rev-vdW-DF2//r²SCAN+rVV10 predicts that the reaction Hf(MeCp)2Me2 → C14H19Hf* + H* (by C-H scission; Hf(MeCp)2Me2 = dimethylbis(methylcyclopentadienyl)hafnium) at a full inhibitor layer of (dimethylamino)trimethylsilane (bound by SiMe3(NMe2) → SiC5H14N* + ½ H2; 2.0 per nm²), less one molecule per cell, on bare W(110) (1.48 nm² cell) (remark: not checked against measurements; other bonds change too) has an apparent barrier (transition state vs. separated reactants) of -1.97 eV, a change in transition-state energy on inhibition, inhibited minus uninhibited, most favourable site on each surface of 0.10 eV and a ΔEr for forming the adsorbed products from the non-interacting reactants of -2.65 eV.
ωB97M-V//r²SCAN+rVV10 gives the reaction RuCpEt(CO)2 → Ru(C5H5)Et(CO)* + CO (RuCpEt(CO)2 = dicarbonyl(cyclopentadienyl)(ethyl)ruthenium) at a full inhibitor layer of bis(dimethylamino)dimethylsilane (bound by SiMe2(NMe2)2 + H* → SiC4H12N* + C2H7N; 2.1 per nm²), less one molecule per cell, on OH-terminated amorphous SiO₂ (4.1 OH nm⁻²) (supercell area of 1.45 nm²) (remark: not checked against measurements; from a constrained structure, not a true saddle; one patch of a glass that a learned potential made; the reference layer relaxed to a lower form; the slab has a lower form) an apparent barrier (transition state vs. separated reactants) of 1.40 eV, an energy barrier with respect to the adsorbed state of 2.24 eV and a change in transition-state energy on inhibition, inhibited minus uninhibited, most favourable site on each surface of 0.29 eV.
optB88-vdW//r²SCAN+rVV10 gives the reaction N-H* + Ru(EtCp)2 → N-Ru(EtCp)* + EtCpH (Ru(EtCp)2 = bis(ethylcyclopentadienyl)ruthenium) on aminated m-HfO₂(001) with 3.8 bridging NH₂/nm² and 3.8 bridging OH/nm² (supercell area of 1.06 nm²) (remark: r2SCAN+rVV10 missed its lab check on barriers; the slab has a lower form) an apparent barrier (transition state vs. separated reactants) of 1.36 eV.
optB88-vdW//r²SCAN+rVV10 predicts that the reaction Mo(C6H6)* + H2 → Mo(H2)* + C6H6 on amorphous WO3 with 4.1 OH per nm² (a model of tungsten's native oxide), carrying the product of Mo(C6H6)2 → Mo(C6H6)* + C6H6 (supercell area of 1.46 nm²) (remark: not checked against measurements; a lower path may exist; one patch of a glass that a learned potential made; the precursor's own reaction is doubtful; the products lie above the transition state; the reference surface relaxed to a lower form) has an apparent barrier (transition state vs. separated reactants) of 0.43 eV.
optB88-vdW//r²SCAN+rVV10 predicts that the reaction O-H* + Ru(EtCp)2 → O-Ru(EtCp)* + EtCpH (Ru(EtCp)2 = bis(ethylcyclopentadienyl)ruthenium) at a full inhibitor layer of (dimethylamino)trimethylsilane (bound by SiMe3(NMe2) + H* → SiC3H9* + C2H7N; 2.8 per nm²), less one molecule per cell, on Co native oxide surface model: wurtzite CoO(0001), 5.7 OH/nm², all bridging (supercell area of 1.40 nm²) (remark: not checked against measurements; this method nearly closes the oxide's gap) has an apparent barrier (transition state vs. separated reactants) of 1.43 eV, an energy barrier with respect to the adsorbed state of 2.61 eV, a change in transition-state energy on inhibition, inhibited minus uninhibited, most favourable site on each surface of 0.80 eV, a ΔEr for forming the adsorbed products from the non-interacting reactants of 0.52 eV and an overall energy change of reaction from isolated reactants to isolated products of 0.81 eV.
optB88-vdW//r²SCAN+rVV10 gives the reaction Hf(NMe2)4 → Hf(NMe2)3* + NMe2* (Hf(NMe2)4 = tetrakis(dimethylamido)hafnium) at a full inhibitor layer of 1-hexene (bound by BuCHCH2 → C6H11* + ½ H2; 4.4 per nm²), less one molecule per cell, on bare Ru(0001) (1.57 nm² cell) (remark: not checked against measurements; a structure isn't fully relaxed; from a constrained structure, not a true saddle; the inhibitors move aside, over an unknown barrier) an apparent barrier (transition state vs. separated reactants) of 1.60 eV, an energy barrier with respect to the adsorbed state of 2.96 eV and a change in transition-state energy on inhibition, inhibited minus uninhibited, most favourable site on each surface of 4.16 eV.
RPBE//r²SCAN+rVV10 predicts that the reaction RuO4 → Ru* + O* + O* + O* + O* (in which further bonds part too) on pristine Ta(110) (supercell area of 1.23 nm²) (remark: r2SCAN+rVV10 missed its lab check on barriers; a higher saddle may lie on the way; a structure isn't fully relaxed; other bonds change too) has an apparent barrier (transition state vs. separated reactants) of -10.86 eV and a highest barrier measured from an on-path minimum of -0.02 eV.
rev-vdW-DF2//r²SCAN+rVV10 predicts that the reaction Ru(cymene)(chd) → Ru(cymene)* + chd* (Ru(cymene)(chd) = (1,3-cyclohexadiene)(p-cymene)ruthenium) on pristine Mo(110) (supercell area of 1.12 nm²) (remark: r2SCAN+rVV10 missed its lab check on barriers; a higher saddle may lie on the way; crowded by its periodic images) has an apparent barrier (transition state vs. separated reactants) of -2.89 eV.
rev-vdW-DF2//r²SCAN+rVV10 gives the reaction O-H* + Ru(EtCp)2 → O-Ru(EtCp)* + EtCpH (Ru(EtCp)2 = bis(ethylcyclopentadienyl)ruthenium) at a full inhibitor layer of pyridine (bound by pyridine → pyridine*; 1.9 per nm²), less one molecule per cell, on disordered RuO₂/Ru(0001) with 3.8 OH nm⁻², a stand-in for ruthenium's native oxide (supercell area of 1.57 nm²) (remark: not checked against measurements; its electronic state is in doubt; one patch of a glass that a learned potential made) an apparent barrier (transition state vs. separated reactants) of 0.67 eV, an energy barrier with respect to the adsorbed state of 1.90 eV, a change in transition-state energy on inhibition, inhibited minus uninhibited, most favourable site on each surface of 0.21 eV, a ΔEr for forming the adsorbed products from the non-interacting reactants of 0.08 eV and an overall energy change of reaction from isolated reactants to isolated products of 1.28 eV.
optB88-vdW//r²SCAN+rVV10 predicts that the reaction Ge-H* + MoOCl4 → Ge-(MoOCl4·H)* on Si₀.₅Ge₀.₅(100) surface with each dimer's Si bearing OH and its Ge bearing H, on alternate sides of the dimer row (supercell area of 1.22 nm²) (remark: r2SCAN+rVV10 missed its lab check on barriers; one random arrangement of the alloy) has an apparent barrier (transition state vs. separated reactants) of -0.61 eV.
ωB97M-V//r²SCAN+rVV10 gives the reaction [C2H3O2]* + MoO2(acac)2 → acac* + [C2H3O2]MoO2(acac)* (MoO2(acac)2 = bis(acetylacetonato)dioxomolybdenum) at a full inhibitor layer of acetic acid (bound by AcOH + OH* → C2H3O2* + H2O; 5.4 per nm²) on OH-terminated amorphous Al₂O₃ (7.2 OH nm⁻²) (supercell area of 1.11 nm²) (remark: not checked against measurements; a higher saddle may lie on the way; from a constrained structure, not a true saddle; one patch of a glass that a learned potential made; the reference layer relaxed to a lower form; the slab has a lower form) an apparent barrier (transition state vs. separated reactants) of 1.69 eV.
rev-vdW-DF2//r²SCAN+rVV10 gives the reaction SiH3(NSi2H6) → SiH3* + NSi2H6* at a full inhibitor layer of butanethiol (bound by BuSH → C4H9S* + ½ H2; 5.6 per nm²) on bare (100) face of TiN (supercell area of 1.78 nm²) (remark: not checked against measurements; from a constrained structure, not a true saddle; the inhibitors move aside, over an unknown barrier; the reference layer relaxed to a lower form) an apparent barrier (transition state vs. separated reactants) of 4.46 eV, an energy barrier with respect to the adsorbed state of 4.76 eV and a change in transition-state energy on inhibition, inhibited minus uninhibited, most favourable site on each surface of 5.98 eV.
HSE06-D3(BJ)//r²SCAN+rVV10 predicts that the reaction O-H* + TiCl4 → O-TiCl3* + HCl at a full inhibitor layer of acetylacetone (enol) (bound by Hacac + OH* → C5H7O2* + H2O; 2.0 per nm²), less one molecule per cell, on amorphous TiO2 with 4.1 OH per nm² (1.46 nm² cell) (remark: not checked against measurements; one patch of a glass that a learned potential made) has an apparent barrier (transition state vs. separated reactants) of -0.63 eV, an energy barrier with respect to the adsorbed state of 0.58 eV, a change in transition-state energy on inhibition, inhibited minus uninhibited, most favourable site on each surface of 0.66 eV, a ΔEr for forming the adsorbed products from the non-interacting reactants of -1.13 eV and an overall energy change of reaction from isolated reactants to isolated products of -0.73 eV.
optB88-vdW//r²SCAN+rVV10 predicts that the reaction MoCl5 → MoCl5* (between the inhibitors) at a full inhibitor layer of butanethiol (bound by BuSH → C4H9S* + ½ H2; 5.9 per nm²), less one molecule per cell, on pristine Cu(100) (supercell area of 1.01 nm²) (remark: not checked against measurements; the inhibitors move aside, over an unknown barrier; the reference layer relaxed to a lower form; the top may be a constrained point on the way into the layer) has an apparent barrier (transition state vs. separated reactants) of -1.36 eV.
optB88-vdW//r²SCAN+rVV10 predicts that the reaction Ru(tmm)(CO)3 → Ru(tmm)(CO)2* + CO (Ru(tmm)(CO)3 = tricarbonyl(trimethylenemethane)ruthenium) at a full inhibitor layer of butanethiol (bound by BuSH + NH2* → C4H9S* + NH3; 3.4 per nm²) on Si(100)(2×1) saturated with one NH₂/H pair per dimer (all NH₂ on one side of the row) (supercell area of 1.18 nm²) (remark: not checked against measurements; a higher saddle may lie on the way) has an apparent barrier (transition state vs. separated reactants) of 1.62 eV, an energy barrier with respect to the adsorbed state of 2.23 eV and a change in transition-state energy on inhibition, inhibited minus uninhibited, most favourable site on each surface of 0.63 eV.
r²SCAN+rVV10 predicts that the reaction O-[C6H11]* + Ru(EtCp)2 → O-Ru(EtCp)* + [C6H11]EtCp (Ru(EtCp)2 = bis(ethylcyclopentadienyl)ruthenium) at a full inhibitor layer of 3-hexyne (bound by hexyne + H* → C6H11*; 2.7 per nm²), less one molecule per cell, on amorphous MoO₃ with 4.1 OH/nm² (model of the native oxide on Mo) (supercell area of 1.46 nm²) (remark: not checked against measurements; one patch of a glass that a learned potential made) has an apparent barrier (transition state vs. separated reactants) of 2.71 eV, an energy barrier with respect to the adsorbed state of 3.51 eV, a ΔEr for forming the adsorbed products from the non-interacting reactants of 1.25 eV and an overall energy change of reaction from isolated reactants to isolated products of 0.77 eV.